1. γ-Nb4N3 in I4/mmm: PBEsol density of states within about 0.2 eV of the Fermi level 0.408 states/eV per atom
2. tetragonal Hf3Co2Cu2 in I4/mmm, external pressure of 3 GPa: r2SCAN density of states within about 0.2 eV of the Fermi level 0.658 states/eV per atom, spin polarisation near the Fermi level -24.40 %
3. MnGaAl3 in Imma, spins ferromagnetic: SOGGA density of states within about 0.2 eV of the Fermi level 0.433 states/eV per atom, spin polarisation near the Fermi level -3.27 %, largest spin moment on one atom 0.649 μB
4. tetragonal SrNiPb3 in I4mm, using the SrNiGe3 cell parameters: r2SCAN density of states within about 0.2 eV of the Fermi level 0.225 states/eV per atom